Compound  Symmetry  Functional  Result
RbBeGaBr4  P2_1/m  r2SCAN+rVV10 shifted to the HSE06 gap  refractive index at long wavelengths 1.92; electronic permittivity 3.70; refractive index at 589 nm 1.98; birefringence at long wavelengths 0.064; birefringence at 589 nm 0.077; Abbe number 22
K3PaGe2O8  P-3m1  HSE06 hybrid DFT  calculated least direct gap 4.24 eV; calculated band gap with spin-orbit coupling 4.15 eV; calculated least direct gap with spin-orbit coupling 4.16 eV